DFT results

| compound | space group | functional | enthalpy of formation [eV atom⁻¹] |
|---|---|---|---|
| MoNiSi | Pnma | DFT (r2SCAN) | -0.5 |
| GaAl2AsSe3 | Pmm2 | r2SCAN+rVV10 | -0.8 |
| Ca2Cd5Si | P4/mmm | DFT (PBEsol) | -0.2 |
| Mg3In2N | P-3m1 | DFT (r2SCAN) | -0.4 |